DFT results

r2SCAN predicts that Ba2Zr7O16 (space group R-3) has an ε∞ of 4.60, a min ω_opt(Γ) of 96 cm-1, a wavenumber of the highest vibrational mode at the Brillouin zone center with TO–LO splitting of 758 cm-1 and a mean infrared-active phonon frequency of 250 cm-1.

HSEsol gives the mercury aluminum telluride HgAl2Te4 (space group I-4, tetragonal) an ε∞ of 8.01, a min ω_opt(Γ) of 45 cm-1 and a wavenumber of the highest vibrational mode at the Brillouin zone center with TO–LO splitting of 344 cm-1.

r2SCAN+U gives the titanium tungsten oxide TiWO5 (space group P-1, triclinic) an ε∞ of 5.92, a min ω_opt(Γ) of 89 cm-1, a wavenumber of the highest vibrational mode at the Brillouin zone center with TO–LO splitting of 994 cm-1, a lowest polar transverse optical phonon frequency ωTO of 196 cm-1 and a static birefringence of 3.04.

HSE06, on the structure from r2SCAN predicts that GdWN3 (space group Pna21) has an ε∞ of 10.21.

r2SCAN0 gives La2W3O12 (space group Ia-3d) an ε∞ of 2.54, a min ω_opt(Γ) of 14 cm-1 and a wavenumber of the highest vibrational mode at the Brillouin zone center with TO–LO splitting of 1027 cm-1.

HSEsol predicts that Ti2V3O10 (space group Pmn21) has an ε∞ of 6.70, a min ω_opt(Γ) of 89 cm-1, a wavenumber of the highest vibrational mode at the Brillouin zone center with TO–LO splitting of 889 cm-1, a mean infrared-active phonon frequency of 169 cm-1 and a greatest of the three principal refractive indices of 2.63.

LDA gives ZrScLaBaO6 (space group P21/m, monoclinic) an ε∞ of 5.02, a min ω_opt(Γ) of 77 cm-1, a wavenumber of the highest vibrational mode at the Brillouin zone center with TO–LO splitting of 755 cm-1 and a mean infrared-active phonon frequency of 152 cm-1.

r2SCANh predicts that lutetium pyrogermanate (Lu2Ge2O7) (space group C2/m, monoclinic) has an ε∞ of 3.21, a min ω_opt(Γ) of 60 cm-1 and a wavenumber of the highest vibrational mode at the Brillouin zone center with TO–LO splitting of 1046 cm-1.

r2SCANh gives Ga4Al2P4S3 (space group Pmn21) an ε∞ of 6.60, a min ω_opt(Γ) of 32 cm-1 and a wavenumber of the highest vibrational mode at the Brillouin zone center with TO–LO splitting of 568 cm-1.

HSE06, on the structure from r2SCAN+U predicts that MnTi2O5 (space group Cmcm) has an ε∞ of 4.79.

r2SCAN predicts that Si14CP12H4 (space group Cm, monoclinic) has an ε∞ of 6.90, a min ω_opt(Γ) of 16 cm-1, a wavenumber of the highest vibrational mode at the Brillouin zone center with TO–LO splitting of 3154 cm-1 and a reciprocal effective permittivity for polarons (1/ε∞ − 1/ε0) of 0.0124.

r2SCAN gives the calcium magnesium tin sulfide CaMgSn2S4 (space group R-3m, rhombohedral) an ε∞ of 8.25.

r2SCAN+U gives tungsten trioxide (WO3) (space group Fd-3m, cubic) an ε∞ of 5.08, a lowest optical phonon frequency of -161 cm-1, a wavenumber of the highest vibrational mode at the Brillouin zone center with TO–LO splitting of 989 cm-1, a greatest of the three principal refractive indices of 2.25 and a largest principal component of the Born dynamical charge on tungsten of 15.26 e. When WO3 (P21/c) is measured, the electronic permittivity is 5 (300 K).

r2SCAN predicts that the strontium gallium oxide Sr2Ga2O5 (space group Pbca, orthorhombic) has an ε∞ of 3.35, a min ω_opt(Γ) of 51 cm-1 and a wavenumber of the highest vibrational mode at the Brillouin zone center with TO–LO splitting of 753 cm-1.

r2SCAN predicts that Y3Ta2NbO12 (space group C2/c) has an ε∞ of 4.35, a min ω_opt(Γ) of 55 cm-1, a wavenumber of the highest vibrational mode at the Brillouin zone center with TO–LO splitting of 833 cm-1, a lowest polar transverse optical phonon frequency ωTO of 148 cm-1 and a static birefringence of 1.81.

HSE06+D3 gives the thallium aluminum telluride TlAlTe2 (space group I-42d, tetragonal) an ε∞ of 8.43, a min ω_opt(Γ) of 27 cm-1 and a wavenumber of the highest vibrational mode at the Brillouin zone center with TO–LO splitting of 367 cm-1.